Computed values

[DFT-r2SCAN] Fe4Ge2Y (P4_2/mnm, #136): √⟨u²⟩ per Cartesian component for Y at 298 K = 0.081 Å, √⟨u²⟩ per Cartesian component for Fe at 298 K = 0.090 Å, √⟨u²⟩ per Cartesian component for Ge at 298 K = 0.085 Å
[DFT-r2SCAN] Ca3P4 (Fdd2, #43): √⟨u²⟩ per Cartesian component for Ca at 298 K = 0.097 Å, √⟨u²⟩ per Cartesian component for P at 298 K = 0.092 Å
[r2SCAN+U] LaMn2O12Sr3W2 (P1, #1): √⟨u²⟩ per Cartesian component for Sr at 298 K = 0.089 Å, √⟨u²⟩ per Cartesian component for La at 298 K = 0.081 Å, √⟨u²⟩ per Cartesian component for Mn at 298 K = 0.075 Å, √⟨u²⟩ per Cartesian component for W at 298 K = 0.060 Å, √⟨u²⟩ per Cartesian component for O at 298 K = 0.093 Å
[r2SCAN+U] Cr2NiO4 (Ima2, #46): √⟨u²⟩ per Cartesian component for Ni at 298 K = 0.069 Å, √⟨u²⟩ per Cartesian component for Cr at 298 K = 0.059 Å, √⟨u²⟩ per Cartesian component for O at 298 K = 0.070 Å
[r2SCAN+U] CoO3Rb2 (Cmce, #64): √⟨u²⟩ per Cartesian component for Rb at 298 K = 0.131 Å, √⟨u²⟩ per Cartesian component for Co at 298 K = 0.095 Å, √⟨u²⟩ per Cartesian component for O at 298 K = 0.126 Å
[DFT-r2SCAN] FNdTe (P4/nmm, #129): √⟨u²⟩ per Cartesian component for Nd at 298 K = 0.082 Å, √⟨u²⟩ per Cartesian component for Te at 298 K = 0.084 Å, √⟨u²⟩ per Cartesian component for F at 298 K = 0.107 Å
[DFT-r2SCAN] Mg6O8Zr (Fm-3m, #225): √⟨u²⟩ per Cartesian component for Mg at 298 K = 0.075 Å, √⟨u²⟩ per Cartesian component for Zr at 298 K = 0.056 Å, √⟨u²⟩ per Cartesian component for O at 298 K = 0.069 Å
[DFT-r2SCAN] AlF3 (Im-3, #204): √⟨u²⟩ per Cartesian component for Al at 298 K = 0.062 Å, √⟨u²⟩ per Cartesian component for F at 298 K = 0.090 Å
[DFT-r2SCAN] CuNSZr (R-3m, #166): √⟨u²⟩ per Cartesian component for Cu at 298 K = 0.118 Å, √⟨u²⟩ per Cartesian component for Zr at 298 K = 0.062 Å, √⟨u²⟩ per Cartesian component for N at 298 K = 0.069 Å, √⟨u²⟩ per Cartesian component for S at 298 K = 0.083 Å
[DFT-r2SCAN] Rh2S3 (R-3c): √⟨u²⟩ per Cartesian component for Rh at 298 K = 0.058 Å, √⟨u²⟩ per Cartesian component for S at 298 K = 0.064 Å
[r2SCAN+rVV10] P2S7Zr (Fddd, #70): √⟨u²⟩ per Cartesian component for Zr at 298 K = 0.098 Å, √⟨u²⟩ per Cartesian component for P at 298 K = 0.105 Å, √⟨u²⟩ per Cartesian component for S at 298 K = 0.119 Å
[DFT-r2SCAN] monoclinic Al3B4O12Pr: √⟨u²⟩ per Cartesian component for Pr at 298 K = 0.070 Å, √⟨u²⟩ per Cartesian component for Al at 298 K = 0.060 Å, √⟨u²⟩ per Cartesian component for B at 298 K = 0.064 Å, √⟨u²⟩ per Cartesian component for O at 298 K = 0.072 Å
[r2SCAN+rVV10] BeHg3Se4 (I-42m, #121): √⟨u²⟩ per Cartesian component for Hg at 298 K = 0.186 Å, √⟨u²⟩ per Cartesian component for Be at 298 K = 0.119 Å, √⟨u²⟩ per Cartesian component for Se at 298 K = 0.127 Å
[r2SCAN+U] Mg2TaVO6 (R3): √⟨u²⟩ per Cartesian component for Mg at 298 K = 0.074 Å, √⟨u²⟩ per Cartesian component for Ta at 298 K = 0.056 Å, √⟨u²⟩ per Cartesian component for V at 298 K = 0.059 Å, √⟨u²⟩ per Cartesian component for O at 298 K = 0.073 Å
[DFT-r2SCAN] B6BaF2O24Si3Y6 (P3m1, #156): √⟨u²⟩ per Cartesian component for Ba at 298 K = 0.081 Å, √⟨u²⟩ per Cartesian component for Y at 298 K = 0.063 Å, √⟨u²⟩ per Cartesian component for Si at 298 K = 0.062 Å, √⟨u²⟩ per Cartesian component for B at 298 K = 0.066 Å, √⟨u²⟩ per Cartesian component for O at 298 K = 0.076 Å, √⟨u²⟩ per Cartesian component for F at 298 K = 0.090 Å
[DFT-r2SCAN] AlInO3 (R-3, #148): √⟨u²⟩ per Cartesian component for In at 298 K = 0.061 Å, √⟨u²⟩ per Cartesian component for Al at 298 K = 0.060 Å, √⟨u²⟩ per Cartesian component for O at 298 K = 0.067 Å
[r2SCAN+U] Sr9Ni7O21 (R-3c): √⟨u²⟩ per Cartesian component for Sr at 298 K = 0.080 Å, √⟨u²⟩ per Cartesian component for Ni at 298 K = 0.071 Å, √⟨u²⟩ per Cartesian component for O at 298 K = 0.088 Å
[DFT-r2SCAN] CaGa2As2 (R-3m): √⟨u²⟩ per Cartesian component for Ca at 298 K = 0.101 Å, √⟨u²⟩ per Cartesian component for Ga at 298 K = 0.094 Å, √⟨u²⟩ per Cartesian component for As at 298 K = 0.085 Å
[r2SCAN+U] Ba3Fe2O9Y (P3m1, #156): √⟨u²⟩ per Cartesian component for Ba at 298 K = 0.091 Å, √⟨u²⟩ per Cartesian component for Y at 298 K = 0.062 Å, √⟨u²⟩ per Cartesian component for Fe at 298 K = 0.061 Å, √⟨u²⟩ per Cartesian component for O at 298 K = 0.095 Å
[DFT-r2SCAN] AgCuGa2Se4 (I-4, #82): √⟨u²⟩ per Cartesian component for Ag at 298 K = 0.155 Å, √⟨u²⟩ per Cartesian component for Cu at 298 K = 0.141 Å, √⟨u²⟩ per Cartesian component for Ga at 298 K = 0.105 Å, √⟨u²⟩ per Cartesian component for Se at 298 K = 0.106 Å
[r2SCAN+rVV10] BaSb (P-62m, #189): √⟨u²⟩ per Cartesian component for Ba at 298 K = 0.116 Å, √⟨u²⟩ per Cartesian component for Sb at 298 K = 0.119 Å
[DFT-r2SCAN] boron subarsenide (AsB6): √⟨u²⟩ per Cartesian component for B at 298 K = 0.058 Å, √⟨u²⟩ per Cartesian component for As at 298 K = 0.049 Å
[DFT-r2SCAN] MgP2 (P4_32_12, #96): √⟨u²⟩ per Cartesian component for Mg at 298 K = 0.111 Å, √⟨u²⟩ per Cartesian component for P at 298 K = 0.102 Å
[r2SCAN+U] CsCoCl3·2H2O (Pcca, #54): √⟨u²⟩ per Cartesian component for Cs at 298 K = 0.180 Å, √⟨u²⟩ per Cartesian component for Co at 298 K = 0.129 Å, √⟨u²⟩ per Cartesian component for O at 298 K = 0.156 Å, √⟨u²⟩ per Cartesian component for H at 298 K = 0.203 Å, √⟨u²⟩ per Cartesian component for Cl at 298 K = 0.145 Å